gas-phase dissociative ionization e⁻ + CH2=NH → CH2⁺ + NH + 2 e⁻, parent molecule: methanimine by r²SCAN-D4//ωB97X-D3(BJ) -> thermochemical threshold energy at 0 K 16.91 eV
amorphous InGaZnO4, Ga atom (bonded to 5 O at 1.84 to 2.02 Å), defect-free, quenched sample 4 by r²SCAN with semicore states (remark: such values missed their lab check; a learned potential made the glass) -> quadrupole coupling C_Q of ⁷¹Ga -16.4 MHz
NiAl(110) (clean surface), C atom (bonded to 2 H, O and C) of intact adsorbed EtOH, coverage 1.08 per nm² by r²SCAN ΔSCF on r²SCAN+rVV10 geometries (remark: its lab check passed, but had no case like this; the hole is probably overscreened in this small cell) -> core-level C 1s binding energy (from the Fermi level, calibrated to one measured line) 287.02 eV
an isolated pair of neutral Pd and Xe atoms, lowest electronic state found, spin-unrestricted by scalar-relativistic CCSD(T) (remark: unlike r2SCAN's) -> net number of unpaired spins (0.7 Å apart) 2
wurtzite Al₀.₆₇Sc₀.₃₃N co-doped with Zn (4.17% of cation sites) and Si (4.17% of cation sites), stress-free, one quasi-random Al28Sc16Si2Zn2N48 cell, single domain by r2SCAN meta-GGA (remark: not checked against measurements) -> elastic constant C11 305 GPa, elastic constant C12 144 GPa, elastic constant C13 130 GPa, elastic constant C33 213 GPa, elastic constant C44 97 GPa
gas-phase dissociative ionization e⁻ + BMe(NMe2)2 → B(NMe2)2⁺ + CH3 + 2 e⁻ by ωB97M-V//ωB97X-D3(BJ) (remark: not checked against measurements) -> thermochemical threshold energy at 0 K 9.18 eV
a free-standing (100) film of 6 cation layers cut from non-polar orthorhombic (Pbcn) ZrO2, indexed on a 5.0 × 5.6 × 5.2 Å cell, with 1 H2O taken up on each face per 29 Å² cell by r²SCAN+rVV10 (remark: not checked against measurements; the Pbcn crystal isn't quite a minimum) -> mean cation Bader charge in cation layer 1 (counted from the surface, mean of both faces) 2.64 e, mean cation Bader charge in cation layer 2 (counted from the surface, mean of both faces) 2.67 e, mean cation Bader charge in cation layer 3 (counted from the surface, mean of both faces) 2.68 e
amorphous In-Ga-Zn-O (In:Ga:Zn = 4:2:3), O atom (neighbours In at 2.08 Å (which has 4 O), In at 2.09 Å (5 O), In at 2.21 Å (6 O); 2.28 Å from the defect) at an O vacancy (charge +2; the missing O was bonded to 4 In; nearest metals In at 2.3 Å, In at 2.3 Å, In at 2.6 Å, In at 2.6 Å and In at 3.3 Å) by r²SCAN with a full core hole (remark: such values missed their lab check; a learned potential made the glass) -> shift of the onset of the O K-edge absorption (relative to the same atom without the defect) 0.07 eV, shift of the centroid of the O K-edge absorption (relative to the same atom without the defect) -0.04 eV
fluorine-modified β-Si₃N₄(10-10), obtained from the clean surface by replacing 1.5 N/nm² with 3 F apiece, removal of one surface atom as SiF4(g), 1.32 nm² cell by RPBE//r²SCAN+rVV10 (remark: not checked against measurements; a rebuilt layer, which a real surface needn't reach; an upper bound) -> removal energy (at the easiest site found, with any ligands taken from the surface) 8.15 eV
otherwise hydrogen-terminated Si(001) 2x1 surface with non-rebonded SB-type steps, reaction B2H6(g) → BH3* + BH3(g) (dissociative adsorption) at two neighbouring atoms of a step's edge (bare Si and bare Si), 4.73 nm² cell by HSE06-D3(BJ)//r²SCAN+rVV10 (remark: not checked against measurements) -> adsorption energy before reaction (negative if bound) -0.29 eV, reaction energy (from the separated reactants to the separated products) 1.04 eV
MeNH2 adsorbed on hydroxylated monoclinic HfO2(-111), with 2.3 terminal OH and 2.3 bridging OH per nm², coverage 0.76 per nm², intact by r²SCAN+rVV10 -> shortest bond from adsorbate N to surface Hf 2.35 Å, shortest hydrogen bond (N-H···O, from the adsorbate's H to the acceptor) 1.90 Å, largest change in N-H bond length on adsorption 0.017 Å, largest change in C-N bond length on adsorption 0.010 Å, largest change in C-H bond length on adsorption -0.010 Å
zinc-blende Si₀.₅Ge₀.₅ (#216), Rh atom occupying a Si lattice site (Rh_Si), an ordered alloy, net spin 1 μB at charge 0 and 0 μB at charge -1 by HISS (remark: the same atoms are lower as another defect; this method missed its lab check) -> transition level above valence band (0/-1) 0.93 eV, transition level below conduction band (0/-1) 0.42 eV